Computed values

When palladium replacing tellurium in α-TeO2 is calculated with r2SCAN with HSE06 band edges (remark: less sure for a partly filled d or f shell; the host's gap may be too narrow), the trap level E_t − E_v (3-/2-) is 3.20 eV and the trap depth E_c − E_t (3-/2-) is 0.96 eV. When a Ga atom (bonded to 4 O; 3.72 Å from the defect) at an O vacancy (charge 0; the missing O was bonded to 3 In and 1 Ga; nearest metals Ga at 1.6 Å, In at 2.0 Å, In at 2.3 Å, In at 2.7 Å and Ga at 3.4 Å) in amorphous In-Ga-O with In:Ga = 3:1 is calculated with r2SCAN (remark: not checked against measurements; a learned potential made the glass; it may ionize in a larger cell; with the core hole its sign may differ), the initial-state Ga 1s core-level binding energy shift relative to the Ga average in the defect-free film is 0.14 eV and the initial-state Ga 1s core-level binding energy shift relative to the same atom in the defect-free structure is 0.02 eV. When a Zn atom (bonded to 4 O at 1.95 to 2.04 Å) in amorphous Ga-Zn-O with Ga:Zn = 1:2 (quenched sample no. 4, free of defects) is calculated with LAK on r2SCAN geometries (remark: such values missed their lab check; a learned potential made the glass), the QCC C_Q for Zn-67 is -16.1 MHz. We ran r2SCAN with a full core hole on an O atom (neighbours In at 2.06 Å (which has 5 O), In at 2.10 Å (5 O), In at 2.15 Å (6 O)) in amorphous In-Zn oxide (In:Zn = 5:1) (defect-free, quenched sample 3, 1 eV broadening, energy scale calibrated to ZnO's measured peak) (remark: such values missed their lab check; a learned potential made the glass) and found that its X-ray absorption onset E_onset at the O K edge (0.25 Mb criterion) is 531.00 eV, its O K-edge XAS centroid (528–548 eV) is 538.18 eV, its location of the 1st of 3 maxima in the O K-edge absorption cross-section is 532.7 eV, its energy of the 2nd of 3 peaks in the O K-edge XANES is 537.9 eV and its E_peak (O K-edge absorption, peak 3 of 3) is 541.3 eV. We ran r2SCAN on wurtzite CdS, space group P6₃mc (No. 186), doped with Br at 2.78% of the S sites (5.5×10^20 cm^-3) (periodic impurity array (q = 0), undoped r2SCAN+rVV10 latt. params., w/o SOC) (remark: the same calculation in HSE06 missed its lab check) and found that its theoretical ΔE_g on doping (host-like band edges) is -0.021 eV. We ran PBEsol on HSE06 geometries on a hydrogen–magnesium defect pair (H_i–Mg_Al) in theta-Al2O3 (charge -1, spin 1/2, on the Al site with 6 O at a mean 1.93 Å, about C1 symmetry, nucleus: O with 3 Al at 1.76 to 1.82 Å, 2.52 Å from the atom with the most spin) (remark: this charge is never the stable one) and found that its isotropic hyperfine interaction with the oxygen-17 nucleus is -40.1 MHz, its anisotropic ¹⁷O hyperfine coupling constant b (A∥ = a + 2b) is -6.87 MHz, its electric quadrupole interaction constant eQV_zz/h of O-17 is 3.30 MHz and its spin density integrated over the atom's Voronoi cell is 0.044 electrons. When the aqueous cleavage of the Si-B bond of SiH2(OH)-BH3⁻ (a cluster model of boron-doped silicon) by F⁻ with NH4⁺ (direct mechanism with no adduct intermediate, 3 additional explicit waters, preformed etchant complex at 1 mol/L) is calculated with LC-ωPBE-D3(BJ)/SMD//B3LYP-D4 (remark: this method missed its lab check), the G(product complex) − G(separated reactants) at 25 °C is -50.0 kJ mol⁻¹. When manganese replacing tantalum in TaN in P-6m2 (chemical-potential range limited by precipitation of the pure elements or by vacancies forming spontaneously, without other compounds as competing phases) is calculated with RPBE on r2SCAN geometries (remark: not checked against measurements), the solution energy of Mn under Ta-rich conditions, relative to bulk Mn is 1.91 eV and the solution energy of Mn under N-rich conditions, relative to bulk Mn is 0.02 eV. We ran PBEsol on the band of the Mo-Cl stretch of Cl bonded to Mo (one mode per cell) at the reacting site after the step MoOCl4 → MoOCl3* + Cl* on clean (111) surface of iridium (in-plane cell area of 1.0 nm²) (remark: not checked against measurements; the product may have lower forms) and found that its I_IR per cell (E ⊥ surface) is 25 km/mol. When gaseous SnMe2I (name: iododimethyltin) is calculated with G0W0@ωB97X-D3(BJ)//ωB97X-D3(BJ) (remark: not checked against measurements), the ionisation energy of occupied level 7, counted from the highest, degenerate levels grouped is 10.7 eV, the ionisation energy of occupied level 8, counted from the highest, degenerate levels grouped is 11.0 eV, the ionisation energy of occupied level 9, counted from the highest, degenerate levels grouped is 14.4 eV, the ionisation energy of occupied level 10, counted from the highest, degenerate levels grouped is 14.6 eV, the ionisation energy of occupied level 11, counted from the highest, degenerate levels grouped is 14.7 eV and the ionisation energy of occupied level 12, counted from the highest, degenerate levels grouped is 15.3 eV. When the band of the symmetric Si-C stretch of CH3 bonded to Si (mixed with the symmetric Si-O stretch of O bonded to two Si; one mode per cell) at the reacting site before the step O-SiMe3* + GaMe3 → O-GaMe2* + SiMe4 (earlier: SiMe3(NMe2) binds at O-H and loses NMe2 as HNMe2) on OH-terminated α-cristobalite SiO2(101) with 4.9 single Si-OH groups per nm² (in-plane cell area of 1.6 nm²) is calculated with PBEsol (remark: not checked against measurements; less sure, as it couples to atoms that were held; rough, from few k-points), the sum of the two in-plane components of the infrared intensity per cell is 1.1 km/mol. When a fluorine–molybdenum defect pair (F_i–Mo_In) in bixbyite In2O3 in Ia-3 (charge 0, spin 1, on the In site with 6 O at a mean 2.19 Å, about C1 symmetry, nucleus: In with 6 O at 2.13 to 2.22 Å, 3.35 Å from the atom with the most spin) is calculated with DD-PBE0 on HSE06 geometries (remark: rough, as it's sensitive to the k-mesh; the isotropic part lacks core polarization), the A_iso(¹¹⁵In) is 82.4 MHz and the anisotropic ¹¹⁵In hyperfine interaction constant b (A∥ = a + 2b) is 1.18 MHz. When the [Mn(C6H4O2)2(H2O)]²⁻ dianion in the aqueous phase (distorted trigonal bipyramidal, sextet, ligand bound by 4 phenolic O; ligand, in any protonation state: catecholate) is calculated with ωB97M-V/SMD//B3LYP-D4 with no outer waters, the lowest Wiberg bond order from Mn to the ligand's phenolic O is 0.19, the highest Wiberg bond order from Mn to the ligand's phenolic O is 0.25 and the WBI(Mn–OH₂) is 0.09. We ran HSE06 ΔSCF on r2SCAN geometries on a beryllium–boron defect pair (Be_i–B_Ga) in GaN (charge 0, atom: N with 1 B at 1.44 Å, 1 Be at 1.64 Å and 2 Ga at 1.97 Å, 1.4 Å from the defect) (remark: such values missed their lab check) and found that its N 1s BE shift vs. pristine crystal is -0.08 eV. We ran HSE06 ΔSCF on r2SCAN+rVV10 geometries on a Zr atom (bonded to 4 Cl, and to 2 N of the surface) of intact adsorbed ZrCl4 on a-Si2N2O carrying 1.7 NH2, 3.4 OH and 3.4 NH groups per square nanometre (surface concentration Γ = 0.85 nm⁻²) (remark: its lab check passed, but had no case like this; one small patch, and a learned potential made the glass; the surface is metastable, as it has a lower form; its calibration, in a metal, may not carry over; less sure for a transition metal in a compound) and found that its Zr 3d5/2 core-level binding energy (CLBE, from the surface's pre-adsorption vacuum level, aligned to one measured peak) is 187.43 eV. When an O atom (bonded to 2 In, 1 Ga and 1 Zn at 1.94 to 2.24 Å) in amorphous phase of In-Ga-Zn-O with 1:3:2 cation stoichiometry (quenched sample no. 8, free of defects) is calculated with LAK on r2SCAN geometries (remark: such values missed their lab check; a learned potential made the glass), the ¹⁷O quadrupole coupling C_Q (eQV_zz/h) is -2.88 MHz. When the band of the in-plane vibration of H bonded to three Mo (mixed with the up-and-down vibration of H bonded to three Mo; 2 modes per cell) at the reacting site after the step OMe* → H2C=O* + H* (earlier: OMe is adsorbed alone) on clean (110) surface of molybdenum (in-plane cell area of 1.1 nm²) is calculated with PBEsol (remark: not checked against measurements; the product may have lower forms), the I_IR per cell (E ⊥ surface) is 0.4 km/mol. When a fluorine–selenium defect pair (F_i–Se_Si) in Si (charge 0, spin 1/2, about Cs symmetry, nucleus: Si with 4 Si at 2.36 to 2.37 Å, 5.83 Å from the atom with the most spin, mean of 6 alike) is calculated with PBEsol on HSE06 geometries (remark: probably depends on the cell's size; sensitive to the k-mesh), the spin density integrated over the atom's Voronoi cell is 0.005 electrons. When gaseous SrBr2 (name: strontium dibromide) is calculated with binary-encounter-Bethe (BEB) theory on Hartree-Fock orbitals with an ωB97M-V threshold (remark: this method missed its lab check), the maximum of the total ionization cross section σ_ion(E) for electron collisions is 13.0 Å². When a surface O atom (bonded to Ti, and to Ti of the adsorbate; accepting an H bond from O; 0.1 Å above the adsorbate-free surface's top heavy atom) beside the adsorbed product of the step O-H* + Ti(NEtMe)4 → O-Ti(NEtMe)3* + HNEtMe on hydroxylated anatase TiO2(001) surface (4.7 terminal OH/nm²) (surface concentration Γ = 0.78 nm⁻²) is calculated with r2SCAN ΔSCF on r2SCAN+rVV10 geometries (remark: its lab check passed, but had no case like this; the real surface's full reconstruction is left out; the product may have lower forms), the O 1s core-level binding energy (CLBE, from the surface's pre-adsorption vacuum level, aligned to one measured peak) is 535.58 eV, the O 1s CLS relative to the substrate component is -0.08 eV, the O 1s CLS in the initial-state approximation, relative to the substrate peak is -0.36 eV and the ΔBE_final(O 1s) vs. substrate peak is 0.28 eV. We ran r2SCAN ΔSCF on r2SCAN+rVV10 geometries on a surface Ti atom (bonded to 5 N, and to C of the adsorbate; 0.1 Å above the adsorbate-free surface's top heavy atom; one of 2 alike) beside the adsorbed product of the step AlMe2* → AlMe* + Me* (earlier: AlMe3 monomer dissociates at its bond to Me) on clean TiN(100) (surface concentration Γ = 0.86 nm⁻²) (remark: its lab check passed, but had no case like this; the program warned about the relaxation's electronic state; its calibration, in a metal, may not carry over; the product may have lower forms) and found that its Ti 2p3/2 core-level binding energy (CLBE, Fermi-level reference, aligned to one measured peak) is 455.15 eV. When Ge-doped polar orthorhombic Hf0.25Zr0.75O2 (Pca2₁) with Ge on 3.12% of cation sites (unstressed, one Zr24Hf7GeO64 SQS, +P to −P along the lowest unconstrained path located, 32 f.u. switched) is calculated with PBEsol (remark: not checked against measurements), the ferroelectric switching barrier is 25.9 meV per formula unit. When a sulfur–carbon defect pair (S_N–C_B) in c-BN (charge +1, spin 1/2, about C3v symmetry, nucleus: B with 4 N at 1.54 to 1.56 Å, 2.28 Å from the atom with the most spin, mean of 3 alike) is calculated with r2SCAN on HSE06 geometries (remark: in a test radical the isotropic part was over 25% off the all-electron value), the ¹¹B isotropic HFCC is 10.4 MHz and the axial part b of the boron-11 hyperfine tensor (where A∥ = a + 2b) is 0.92 MHz. We ran ωB97M-V/SMD//B3LYP-D4 on the aqueous cleavage of the Ge-H bond of GeH3-H by acid hydrolysis with H3O⁺ (3 further explicit waters, etchant at 1 mol/L, direct path with no adduct) (remark: this method missed its lab check) and found that its reactant complex (RC) electronic energy relative to infinitely separated reactants is -15.9 kJ mol⁻¹, its electronic energy of the transition state with respect to the isolated reactants, Ge-O bond forming while Ge-H breaks with transfer of 2 H is 96.6 kJ mol⁻¹ and its E_elec(PC) rel. to isolated reactants is -3.9 kJ mol⁻¹.